According to rev-vdW-DF2, solid C3H6AsN (SMILES C[As](C)C#N) (molecular solid, P-1, 2 f.u. per primitive cell) has a mean distance between bonded arsenic and carbon atoms of 1.983 angstrom, a shortest As···N contact between neighbouring molecules of 3.06 angstrom, a shortest N···H contact between neighbouring molecules of 2.65 angstrom and a shortest nonbonded As...As distance between molecules of 3.61 angstrom.